{"formula": "Sn(CH3O)3(CH3) + CH3OH → Sn(CH3O)4 + CH4 protolysis transition state in the gas phase", "case": "singlet path", "xc": "ωB97X-D3(BJ)", "r(H–C) for the bond being formed [angstrom]": 1.41, "MBO(H···C) for the bond being formed": 0.46}
{"formula": "W(CH3)5(NH2) + NH3 → W(CH3)4(NH2)2 + CH4 protolysis transition state in the gas phase", "case": "singlet path", "xc": "ωB97X-D3(BJ)", "r(H–C) for the bond being formed [angstrom]": 1.37, "MBO(H···C) for the bond being formed": 0.46}
{"formula": "the transition state of the gas-phase silylation MoCp2Cl2 + SiH4 → Mo(SiH3)CpCl2 + CpH", "case": "triplet path", "xc": "ωB97X-D3(BJ)", "r(H–C) for the bond being formed [angstrom]": 1.52, "MBO(H···C) for the bond being formed": 0.23}
{"formula": "reactant complex of the gas-phase reaction Ru(dmpd)2 + Si(OH)(NH2)3 → Ru(OSi(NH2)3)(dmpd) + Hdmpd", "case": "singlet; second reactant: a molecular model of a silanol on nitride; surface modeled: silicon nitride; Hdmpd: 2,4-dimethyl-1,3-pentadiene, dmpd: 2,4-dimethylpentadienyl", "xc": "ωB97X-D3(BJ)", "H–C distance (bond formed in the reaction) [angstrom]": 2.31, "Mayer bond order (MBO) of the H–C bond created during the reaction": 0.05}
{"formula": "reactant-side complex (gas-phase protolysis, Al(CH3)2F + HF → Al(CH3)F2 + CH4)", "case": "singlet", "xc": "ωB97X-D3(BJ)", "H–C distance (bond formed in the reaction) [angstrom]": 3.43, "Mayer bond order (MBO) of the H–C bond created during the reaction": 0.00}
{"formula": "reactant-side complex (gas-phase protolysis, Al(C2H5)(CH3O)2 + CH3OH → Al(CH3O)3 + C2H6)", "case": "singlet", "xc": "ωB97X-D3(BJ)", "H–C distance (bond formed in the reaction) [angstrom]": 3.68, "Mayer bond order (MBO) of the H–C bond created during the reaction": 0.00}